RPBE gives fcc Cu Σ5(210)[001] STGB (Si on a host site at the boundary) (30-site bicrystal, 3.6 Å wide at its narrowest, GBs every 12 Å, one Si atom per 0.14 nm² of GB, strained along the GB normal at 0 K with lateral lattice constants fixed, ε = 0 at the pristine bicrystal length, positive = tensile) (remark: not fully relaxed; a rearranged structure's, as it has already given way in part) a normal stress at 15% strain of 8.8 GPa and a normal stress at 21% strain of 7.2 GPa.